- Li3CuB4C4 [#10]: GGA-PBE average of the 18 shortest interatomic distances from the Cu site 2.627 Å